Computed values

Crystal	Symmetry	System	Method	Result
CdLi4P2	Cc, monoclinic	-	HSE06 hybrid DFT	computed band gap 1.78 eV
lutetium tritelluride	Cmcm, orthorhombic	-	r²SCAN+D4	volume 29.3 Å³/atom
Au4SrZn	P-6m2, hexagonal	-	r2SCAN meta-GGA	formation energy -0.47 eV/atom
Ga3Rh(0 1 1) surface	Cmcm, orthorhombic	-	r2SCAN meta-GGA	surface energy 1.17 J/m2
Th10Sn3O26	P2/c	-	HSE06 hybrid DFT	computed band gap 3.53 eV
O7Ti2Tl2	Fd-3m, cubic	-	r2SCAN meta-GGA	bulk modulus 181 GPa
CaO3Tl4	R-3m, rhombohedral	carriers: both	HSE06 hybrid DFT	least vertical distance from the electrons' band to the next, near its edge, in HSE06 0.91 eV; least vertical distance from the electrons' band to the next, near its edge, in HSE06, up to 5 eV 0.91 eV; hole mass in HSE06, in the lightest direction 0.50 mₑ; hole mass in HSE06, in the heaviest direction 1.29 mₑ; density-of-states mass of the holes in HSE06 2.80 mₑ; assured density-of-states mass of the holes in HSE06 2.80 mₑ
Ac2Be2O5	C2/c	(11-1) surface	r2SCAN meta-GGA	surface energy 1.10 J/m2
AlBi2FeO6	P2_1, monoclinic	-	r2SCAN meta-GGA	largest atomic moment 3.69 μB; magnetisation 0.00 T; lead of parallel spins over the best other order -29 meV per magnetic atom
KTa2RuTe3	P21/m	-	r2SCAN meta-GGA	spin polarisation of the current, negative for the minority spin 0.00 %; lowest plasma frequency of any direction 0.13 eV; highest plasma frequency in r2SCAN 2.62 eV; resistivity times mean free path 77.1 10⁻¹⁶ Ω m²; resistivity times mean free path, along the best axis 26.0 10⁻¹⁶ Ω m²; root-mean-square Fermi velocity 3.37 10⁵ m/s
Bi2Hf4Ir3Pt2ScSn2Te	Cm, monoclinic	-	r2SCAN meta-GGA	magnetic moment 0.00 μB/atom
F7PSi(02-21) surface	R3m, rhombohedral	-	r²SCAN+rVV10	surface energy 0.10 J/m2